TaRhSn (space group #216), temperature: 600, carriers: holes, doping: 19 / DFT (r2SCAN) / AMSET-calculated p-type mobility at 600 K along the axis with the second-highest mobility: 14 cm2/V·s / fraction of hole scattering due to polar phonons in the pure crystal at 600 K: 83 % / polar optical phonon scattering rate of holes in the pure crystal at 600 K: 77.1 per ps / hole drift mobility μ computed using AMSET at a carrier density of 10¹⁹ cm⁻³ and 600 K: 12 cm2/V·s / p-type conductivity at p = 10¹⁹ cm⁻³ and 600 K (AMSET): 19 S/cm / p-type PF_max (AMSET, best axis, 600 K): 84.5 μW/(cm K²)
KSn (space group #142), temperature: 600, carriers: holes, doping: 19 / DFT (r2SCAN) / AMSET-calculated p-type mobility at 600 K along the axis with the second-highest mobility: 6 cm2/V·s / fraction of hole scattering due to polar phonons in the pure crystal at 600 K: 98 % / polar optical phonon scattering rate of holes in the pure crystal at 600 K: 219.9 per ps / hole drift mobility μ computed using AMSET at a carrier density of 10¹⁹ cm⁻³ and 600 K: 5 cm2/V·s / p-type conductivity at p = 10¹⁹ cm⁻³ and 600 K (AMSET): 9 S/cm / p-type PF_max (AMSET, best axis, 600 K): 3.9 μW/(cm K²)
Y2TeSe2 (space group #71), temperature: 600, carriers: holes, doping: 19 / DFT (r2SCAN) / AMSET-calculated p-type mobility at 600 K along the axis with the second-highest mobility: 12 cm2/V·s / fraction of hole scattering due to polar phonons in the pure crystal at 600 K: 97 % / polar optical phonon scattering rate of holes in the pure crystal at 600 K: 269.7 per ps / hole drift mobility μ computed using AMSET at a carrier density of 10¹⁹ cm⁻³ and 600 K: 9 cm2/V·s / p-type conductivity at p = 10¹⁹ cm⁻³ and 600 K (AMSET): 14 S/cm / p-type PF_max (AMSET, best axis, 600 K): 10.0 μW/(cm K²)
Cu2CdSiSe2S2 (space group #5), temperature: 600, carriers: holes, doping: 19 / DFT (r2SCAN) / AMSET-calculated p-type mobility at 600 K along the axis with the second-highest mobility: 7 cm2/V·s / fraction of hole scattering due to polar phonons in the pure crystal at 600 K: 95 % / polar optical phonon scattering rate of holes in the pure crystal at 600 K: 175.4 per ps / hole drift mobility μ computed using AMSET at a carrier density of 10¹⁹ cm⁻³ and 600 K: 5 cm2/V·s / p-type conductivity at p = 10¹⁹ cm⁻³ and 600 K (AMSET): 9 S/cm / p-type PF_max (AMSET, best axis, 600 K): 23.8 μW/(cm K²)
RuTeSe (space group P213), temperature: 600, carriers: holes, doping: 19 / DFT (r2SCAN) / AMSET-calculated p-type mobility at 600 K along the axis with the second-highest mobility: 7 cm2/V·s / fraction of hole scattering due to polar phonons in the pure crystal at 600 K: 93 % / polar optical phonon scattering rate of holes in the pure crystal at 600 K: 57.1 per ps / hole drift mobility μ computed using AMSET at a carrier density of 10¹⁹ cm⁻³ and 600 K: 5 cm2/V·s / p-type conductivity at p = 10¹⁹ cm⁻³ and 600 K (AMSET): 8 S/cm / valence-band deformation potential: 0.5 eV
ilmenite-type sodium metabismuthate, temperature: 600, carriers: holes, doping: 19 / DFT (r2SCAN) / AMSET-calculated p-type mobility at 600 K along the axis with the second-highest mobility: 0.0 cm2/V·s / fraction of hole scattering due to polar phonons in the pure crystal at 600 K: 84 % / polar optical phonon scattering rate of holes in the pure crystal at 600 K: 453.9 per ps / hole drift mobility μ computed using AMSET at a carrier density of 10¹⁹ cm⁻³ and 600 K: 0.0 cm2/V·s / p-type conductivity at p = 10¹⁹ cm⁻³ and 600 K (AMSET): 0.00 S/cm / p-type PF_max (AMSET, best axis, 600 K): 1.5 μW/(cm K²)
iron disilicide (space group #64), temperature: 600, carriers: holes, doping: 19 / DFT (r2SCAN) / AMSET-calculated p-type mobility at 600 K along the axis with the second-highest mobility: 39 cm2/V·s / fraction of hole scattering due to polar phonons in the pure crystal at 600 K: 98 % / polar optical phonon scattering rate of holes in the pure crystal at 600 K: 41.3 per ps / hole drift mobility μ computed using AMSET at a carrier density of 10¹⁹ cm⁻³ and 600 K: 33 cm2/V·s / p-type conductivity at p = 10¹⁹ cm⁻³ and 600 K (AMSET): 53 S/cm / p-type PF_max (AMSET, best axis, 600 K): 28.0 μW/(cm K²)